monoclinic NaMgLaWO6 (C2/m, No. 12), Sr substituting for Na, 1 in 4 by r2SCAN → net spin magnetic moment per cell 1 μ_B, largest local magnetic moment (spin contribution) 0.173 μ_B